Zr2N2Se (space group P63/mmc), (10-11) surface, 9.2 Å film by hybrid DFT (HSE06) => calculated band gap 1.86 eV
rhombohedral Co4NiPd2 (space group R3m), (11-20)-oriented surface, 5.1 Å film by DFT (r2SCAN) => calculated band gap 0.00 eV
monoclinic Mg11NiSr (space group C2/m), neutral Mg-on-Ni antisite defect (Mg_Ni), 52-atom cell by DFT-PBEsol => density of states within about 0.4 eV of the Fermi level 0.531 states/eV per atom
monoclinic BFKO4P (space group Cc) by GW (G₀W₀@r2SCAN) => calculated widest gap near the Fermi level 9.372 eV, calculated gap between filled and empty levels 9.372 eV